Calculated properties

According to PET-OMat-S (machine-learned potential), a (110)-oriented V3CoNi2 surface (P4/mmm) (slab thickness = 5.3 Å) has a surface energy σ of 2.69 J/m2. According to MACE-MPA-0 (machine-learned potential), a (110)-oriented Ga2Si2O7 surface (C2/m) (slab thickness = 14.5 Å) has a surface energy σ of 0.43 J/m2.